Computed values

1. Pt(111) (clean surface), HfCl4 adsorbed, 1.07 nm² surface unit cell: optB88-vdW//r²SCAN+rVV10 (remark: not checked against measurements; its electronic state is in doubt) adsorption energy for molecular (undissociated) adsorption, negative if favourable -1.52 eV
2. BuSH adsorbed on bare RuO2(110), coverage 0.85 per nm², reacted: split into C4H9S (on Ru) and H (on O), 1 S-H bond opened: rev-vdW-DF2 (remark: the same calculation in r2SCAN+rVV10 missed its lab check; other products may be lower) reactive chemisorption energy, gas-phase reference (negative = exothermic) -2.65 eV
3. antipolar Pbca-Hf0.5Zr0.5O2 with 1.56% O-site vacancies that are not charge-compensated, in-plane cell vectors of the polar phase's (001) plane scaled by -2% biaxial strain, own orientation of lowest energy, one special quasi-random Hf16Zr16O63 cell: GGA-PBEsol (remark: not checked against measurements) film energy relative to the polar orthorhombic phase (Pca2_1) film -43.0 meV per formula unit
4. bare Ru(0001), reaction HfCpCl3 → C5H4Cl3Hf* + H* (by C-H scission; HfCpCl3 = trichloro(cyclopentadienyl)hafnium) at a full inhibitor layer of butanethiol (bound by BuSH → C4H9S* + ½ H2; 5.7 per nm²), less one molecule per cell,, 1.57 nm² cell: rev-vdW-DF2//r²SCAN+rVV10 (remark: not checked against measurements; an unconfirmed saddle) ETS − E(separated reactants) 0.89 eV, activation barrier relative to the adsorbed state 1.35 eV, increase in TS energy caused by the inhibitor, relative to the uninhibited surface, each at its best site 2.86 eV
5. the aqueous cleavage of the Si-N bond of SiF3-N(SiH3)2 (a cluster model of silicon nitride) by H2PO4⁻, 3 further explicit waters, etchant at 1 mol/L, associative path: ωB97M-V/C-PCM//B3LYP-D4 (remark: this method missed its lab check; the vibrations don't confirm a saddle) ΔG(TS5) vs. separated reactants (H transfer, 25 °C) -13.8 kJ mol⁻¹
6. Ta(N(CH3)2)3(NH3) adsorbed on N-terminated ε-TaN(10-11): optB88-vdW//rev-vdW-DF2 (remark: the same calculation in rev-vdW-DF2 missed its lab check) formation energy w.r.t. Ta(s) + CH4(g) + NH3(g) + H2(g) 0.57 eV
7. reaction CH3NH* → CH3N* + H* on Ru/Si-terminated CsCl-type RuSi(110): rev-vdW-DF2 (remark: this method missed its lab check) activation energy from the adsorbed reactant 0.90 eV
8. YNiIn2 (Cmcm), r2SCAN structure, axes a < c < b: r²SCAN ρ₀λ product along a (constant mean free path approximation) 14.3 ×10⁻¹⁶ Ω m², (ρ₀λ)_b, constant mean free path 22.2 ×10⁻¹⁶ Ω m², ρλ along the c axis at constant λ 24.4 ×10⁻¹⁶ Ω m², ρλ (constant λ, from direction-averaged σ) 19.3 ×10⁻¹⁶ Ω m²
9. wurtzite aluminum nitride, complex formed by an Al monovacancy and Mg substituting for Al (V_Al–Mg_Al), ground-state structure at each charge state q: HSE (remark: the spin is unsure; its two charges lie on unlike sites or axes; not checked against measurements) thermodynamic transition level ε(0/-1) relative to the valence band maximum at a hydrostatic volumetric strain of -1.5% 1.454 eV, thermodynamic transition level ε(0/-1) relative to the valence band maximum at a hydrostatic volumetric strain of +1.5% 1.526 eV, Fermi level above EV at which the stable charge state changes between 0 and -1, with -2% biaxial strain in the (001) plane 1.567 eV, Fermi level above EV at which the stable charge state changes between 0 and -1, with +2% biaxial strain in the (001) plane 1.380 eV, thermodynamic transition level (0/-1) relative to the valence band maximum, uniaxial stress along [100] giving -1% strain, energetically preferred orientation 1.512 eV, thermodynamic transition level (0/-1) relative to the valence band maximum, uniaxial stress along [100] giving +1% strain, energetically preferred orientation 1.470 eV
10. Ni–As pair (neutral atoms, isolated), lowest electronic state found, positive when As carries the partial positive charge: scalar-relativistic r²SCAN μ at 1.2 Å separation -0.02 D, μ at 1.3 Å separation -0.51 D, μ at 1.4 Å separation -0.63 D, μ at 1.5 Å separation -0.96 D, μ at 1.6 Å separation -1.23 D, μ at 1.8 Å separation -1.64 D
11. gas-phase dissociative electron attachment e⁻ + Si(OMe) → Si⁻ + OCH3: PBE0-D3(BJ)//ωB97X-D3(BJ) (remark: not checked against measurements) thermochemical onset at 0 K 2.93 eV
12. a regular Ge-Ge bond near the interface of nitrided GeO2 on Ge(001), 1.1 Å into the Ge from interface 2, total charge 0, reaction: among the atoms of Ge-Ge + HF, a step that breaks Ge-Ge and F-H and forms Ge-H, Ge-H and Ge-F: HISS (remark: one path at one site in one model; not checked against measurements) initial-state energy on the reaction path, measured from the bare neutral site and isolated HF 0.15 eV, energy change from the isolated neutral site and gaseous HF to the final state 0.94 eV
13. hafnon (hafnium orthosilicate), In substituting for Si (In_Si), atoms exchanged with reservoirs of the pure elements: HSE (remark: not checked against measurements) E_form (EF at midgap) 6.68 eV, lowest-formation-energy charge state at midgap -1 e, ΔEf(q = -1) with the Fermi energy at the VBM 10.29 eV, ΔEf(q = -3) with the Fermi energy at the VBM 22.40 eV
14. initially clean monoclinic HfO2(-111) with 6.9 HCl per nm² adsorbed, surface unit cell of 1.31 nm²: r²SCAN+rVV10 (remark: a rebuilt layer, which a real surface needn't reach; from a provisional projection) initial-state average ICOHP of the back bonds to O left unbroken, for surface Hf that gains 1 added Cl neighbors -4.27 eV, mean ICOHP of remaining hafnium–oxygen back bonds after the modification at surface Hf attached to 1 added Cl -4.49 eV
15. NiSi (Pnma), free-standing 1.67 nm thick (001) film, 24 atomic layers, both faces Si-terminated and cut 0.59 Å above the next Ni layer: PBEsol on rescaled r²SCAN geometries (remark: this method missed its lab check on elements' work functions) work function Φ 4.54 eV
16. diniobium nitride (P-31m, No. 162), H hopping between interstitial positions, highest saddle point along the three-dimensional migration path, H adjacent to 4 Nb and 3 N: r²SCAN nearest H–Nb separation 1.81 Å, nearest H–N separation 2.13 Å, distance between the H atom and the closest Nb site of the perfect lattice 1.75 Å, jump length of H 2.77 Å